First-principles data

| Crystal | Space group | Method | Remark | Result | experimental value |
|---|---|---|---|---|---|
| Co₂FeMn | I4̄m2, tetragonal | PBE | not the ground state | density ρ 8.933 g/cm3; mean nearest-neighbour distance 2.452 angstrom; cell parameter a 3.468 angstrom; lattice parameter c 7.069 angstrom; average distance from the Co site to its 12 nearest neighbors 2.468 angstrom | - |
| NbCrSe₂O₁₀ | P4, tetragonal | PBEsol | - | density ρ 4.523 g/cm3; mean nearest-neighbour distance 1.713 angstrom; cell parameter a 6.607 angstrom; lattice parameter c 3.892 angstrom; average distance from the Se site to its 4 nearest neighbors 1.708 angstrom | - |
| La2Pd3IrGa4 | P4mm | PBE | - | density ρ 8.932 g/cm3; mean nearest-neighbour distance 2.688 angstrom; cell parameter a 4.387 angstrom; lattice parameter c 10.32 angstrom; Ga-site bond distance averaged over the first neighbor shell 2.558 angstrom | - |
| Mo | P63/mmc | PBEsol | - | density ρ 10.21 g/cm3; mean nearest-neighbour distance 2.730 angstrom; cell parameter a 2.730 angstrom; lattice parameter c 4.837 angstrom; average distance from the Mo site to its 12 nearest neighbors 2.809 angstrom | Mo (bc cubic, Im-3m): density 10.2 g/cm³ (293 K) |
| ordered In₀.₂₅Al₀.₇₅P | R3m, rhombohedral | PBE | - | density ρ 2.996 g/cm3; mean nearest-neighbour distance 2.399 angstrom; cell parameter a 3.969 angstrom; lattice parameter c 38.96 angstrom; average distance from the Al site to its 4 nearest neighbors 2.405 angstrom | - |
| Al₄Ni₃Co | Pm, monoclinic | PBEsol | - | density ρ 5.977 g/cm3; mean nearest-neighbour distance 2.406 angstrom; cell parameter a 4.939 angstrom; b-axis lattice constant 3.848 angstrom; lattice parameter c 5.265 angstrom; conventional unit cell angle β 107.8 ° | - |
| CuSbS₂ | C2/c, monoclinic | PBE | - | density ρ 4.734 g/cm3; mean nearest-neighbour distance 2.328 angstrom; cell parameter a 11.88 angstrom; b-axis lattice constant 4.775 angstrom; lattice parameter c 12.63 angstrom; conventional unit cell angle β 102.2 ° | CuSbS2 (chalcostibite, Pnma): density 4.95 g/cm³ |
| AlScLu₂O₆ | P4/mmm, tetragonal | PBE | - | density ρ 7.478 g/cm3; mean nearest-neighbour distance 2.039 angstrom; cell parameter a 3.882 angstrom; lattice parameter c 7.632 angstrom; average distance from the Lu site to its 12 nearest neighbors 2.730 angstrom | - |
| NbPb₂BiO₆ | P4/mmm, tetragonal | r2SCAN | - | density ρ 8.866 g/cm3; mean nearest-neighbour distance 2.233 angstrom; cell parameter a 4.243 angstrom; lattice parameter c 8.451 angstrom; average distance from the Bi site to its 6 nearest neighbors 2.183 angstrom | - |
| Ni3Al | P-6m2 | PBEsol | - | density ρ 7.524 g/cm3; mean nearest-neighbour distance 2.434 angstrom; cell parameter a 2.582 angstrom; lattice parameter c 7.761 angstrom; average distance from the Ni site to its 12 nearest neighbors 2.519 angstrom | Ni3Al (Pm-3m): density 7.5 g/cm³ |
| GaSb₃SeTe₅ | Pm, monoclinic | PBE+D3(BJ) | - | density ρ 6.559 g/cm3; cell parameter a 7.265 angstrom; b-axis lattice constant 4.107 angstrom; lattice parameter c 9.992 angstrom; conventional unit cell angle β 102.0 ° | - |
| VMo₂WTeO₇ | Cm, monoclinic | PBE+D3(BJ) | - | density ρ 7.010 g/cm3; mean nearest-neighbour distance 2.058 angstrom; cell parameter a 22.97 angstrom; b-axis lattice constant 2.853 angstrom; lattice parameter c 4.921 angstrom; conventional unit cell angle β 101.8 ° | - |